DFT results

a-W68Ti17Al15
functional: r2SCAN meta-GGA
remark: a learned potential made the glass; some cells are partly ordered
isochoric specific heat capacity from harmonic phonons at 500 K: 0.177 J/g·K
isochoric specific heat capacity from harmonic phonons at 600 K: 0.178 J/g·K

melt-quenched amorphous La40O60, Mg_La, mean over sites
functional: HSE06 hybrid DFT
remark: this method missed its lab check; a learned potential made the glass
vertical (Franck–Condon) 0 → -1 transition level above the VBM: 2.42 eV
E_CBM − ε_vert(0→-1): 2.34 eV

amorphous Ge10P5Se78Te7
functional: r2SCAN+rVV10
remark: a learned potential made the glass
average Born dynamical charge of germanium: 2.41 e
average Born dynamical charge of phosphorus: 1.73 e
average Born dynamical charge of selenium: -0.52 e
average Born dynamical charge of tellurium: 1.13 e

melt-quenched amorphous 57.3Ta2O5·38.7SiO2·4Al2O3
functional: r2SCAN+rVV10
remark: a learned potential made the glass; this method failed its lab check; its conductivities tend to be low
Allen–Feldman thermal conductivity κAF at T = 600 K: 0.704 W/m·K

melt-quenched amorphous Nb28.57O71.43, Cl_O
functional: HSE06 hybrid DFT
remark: this method failed its lab check; a learned potential made the glass
standard deviation of the thermodynamic transition level ε(+1/0) with respect to the VBM, over sites: 0.24 eV
standard deviation of the thermodynamic transition level ε(0/-1) with respect to the VBM, over sites: 0.36 eV
standard deviation of the thermodynamic transition level ε(+1/-1) with respect to the VBM, over sites: 0.13 eV

melt-quenched amorphous 37.9Al2O3·35.9CaO·26.2SiO2
functional: r2SCAN+rVV10
remark: a learned potential made the glass; this method failed its lab check; its conductivities tend to be low
Allen–Feldman thermal conductivity κAF at T = 100 K: 0.503 W/m·K
Allen–Feldman thermal conductivity κAF at T = 150 K: 0.729 W/m·K
Allen–Feldman thermal conductivity κAF at T = 200 K: 0.887 W/m·K
Allen–Feldman thermal conductivity κAF at T = 250 K: 0.999 W/m·K
Allen–Feldman thermal conductivity κAF at T = 400 K: 1.18 W/m·K
Allen–Feldman thermal conductivity κAF at T = 500 K: 1.24 W/m·K

a-Zr65W14Cu12Si9
functional: r2SCAN meta-GGA
remark: a learned potential made the glass; this method failed its lab check
total thermal conductivity k (100 K): 1.85 W/m·K
total thermal conductivity k (150 K): 2.63 W/m·K
total thermal conductivity k (200 K): 3.38 W/m·K
total thermal conductivity k (250 K): 4.12 W/m·K
total thermal conductivity k (400 K): 6.35 W/m·K
total thermal conductivity k (500 K): 7.87 W/m·K

melt-quenched amorphous Si41C27H32 (at.%, mass density 2.045 g cm⁻³)
functional: r2SCAN with HSE06's shift
remark: a learned potential made the glass; this method failed a lab check: refractive index
n at 633 nm: 2.466